First-principles data

Formula & Symmetry & Method & Result \\
\hline
tetragonal Ge1 I4 Rb1 Tl1 & I4mm & r2SCAN+rVV10 & hole mass (in the ab plane) 0.071 m_e \\
monoclinic As6 Hf1 Pu2 Sr3 & C2/m & r2SCAN+rVV10 & hole mass (along b) 1.2 m_e; hole mass (at 10° from a) 1.3 m_e; hole mass (at 10° from the normal to the ab plane) 2.1 m_e \\
tetragonal Br1 Cl5 Cs2 Si1 & I4mm & r2SCAN+rVV10 & hole mass (in the ab plane) 3.1 m_e; hole mass (along c) 1.5 m_e \\
RbCuPaS3 & Cmcm & r2SCAN+rVV10 & hole mass (along a) 19 m_e \\
Rb2BeMnS4 & Fddd & r2SCAN+rVV10 & hole mass (along a) 1.7 m_e; hole mass (along b) 17 m_e; hole mass (along c) 31 m_e \\
orthorhombic Au1 Cs1 S1 & Cmcm & r2SCAN+rVV10 & hole mass (along c) 0.60 m_e; hole mass (along a) 1.2 m_e; hole mass (along b) 4.3 m_e \\
monoclinic Cd1 In1 Li1 O3 & P21/m & r2SCAN meta-GGA & hole mass (along b) 0.75 m_e; hole mass (at 15° from [101]) 3.2 m_e; hole mass (along [10−1]) 29 m_e \\
monoclinic Cl6 Cr1 Mn1 & C2 & r2SCAN+U+rVV10 & hole mass (along b) 2.1 m_e; hole mass (at 13° from the normal to the ab plane) 2.8 m_e \\
monoclinic Cu1 Mo1 O4 & P21/c & r2SCAN meta-GGA & hole mass (along b) 5.8 m_e; hole mass (at 2° from a) 27 m_e; hole mass (at 2° from the normal to the ab plane) 43 m_e \\
trigonal Cs1 Ni2 S3 & P-3m1 & r2SCAN meta-GGA & hole mass (in the ab plane) 12 m_e \\
orthorhombic Cs2 F5 Mg1 Rb1 & Immm & r2SCAN meta-GGA & hole mass (along c) 4.3 m_e; hole mass (along a) 8.9 m_e; hole mass (along b) 14 m_e \\
C12H16O2 & P-1 & r2SCAN+rVV10 & hole mass (at 16° from the normal to the ac plane) 10 m_e; hole mass (at 9° from [1−1−1]) 13 m_e; hole mass (at 5° from a) 33 m_e \\
orthorhombic Al2 Ca5 N8 Si2 & Pbcn & r2SCAN meta-GGA & hole mass (along b) 0.74 m_e; hole mass (along a) 1.9 m_e; hole mass (along c) 7.6 m_e \\
monoclinic Br8 Hg3 Rb2 & C2/m & r2SCAN+rVV10 & hole mass (along b) 1.5 m_e; hole mass (along c) 1.6 m_e; hole mass (normal to the bc plane) 20 m_e \\
orthorhombic Pd3 S8 V2 & Pbam & r2SCAN meta-GGA & hole mass (along c) 0.95 m_e; hole mass (along a) 1.5 m_e; hole mass (along b) 2.2 m_e \\
orthorhombic Cu1 Np1 Te3 Tl1 & Cmcm & r2SCAN+rVV10 & hole mass (along a) 0.96 m_e; hole mass (along b) 1.0 m_e; hole mass (along c) 3.1 m_e \\
GeF2 & P212121 & r2SCAN+rVV10 & hole mass (along b) 2.0 m_e; hole mass (along c) 2.0 m_e; hole mass (along a) 4.2 m_e \\
monoclinic Br1 Li1 O3 S1 & C2/m & r2SCAN+rVV10 & hole mass (along b) 1.1 m_e; hole mass (normal to the ab plane) 8.4 m_e; hole mass (along a) 32 m_e \\
tetragonal Al2 Te5 & I4/m & r2SCAN+rVV10 & hole mass (in the ab plane) 0.46 m_e; hole mass (along c) 1.8 m_e \\
rhombohedral B3 Lu1 O9 Sr3 & R-3 & r2SCAN meta-GGA & hole mass (in the ab plane) 10 m_e; hole mass (along c) 6.2 m_e \\
CsMn(HSO4)(SO4)·2H2O & P1 & r2SCAN+U & hole mass (at 16° from a) 4.2 m_e; hole mass (at 7° from [111]) 21 m_e \\
rhombohedral O8 Se2 Sr1 Zn1 & R-3 & r2SCAN meta-GGA & hole mass (in the ab plane) 4.5 m_e; hole mass (along c) 12 m_e \\
Ca4Te3I2 & C2/m & r2SCAN+rVV10 & hole mass (at 6° from a) 0.84 m_e; hole mass (along b) 0.86 m_e; hole mass (at 6° from the normal to the ab plane) 3.3 m_e \\
SrAg2F4 & C2/m & r2SCAN meta-GGA & hole mass (along b) 8.7 m_e; hole mass (along a) 35 m_e \\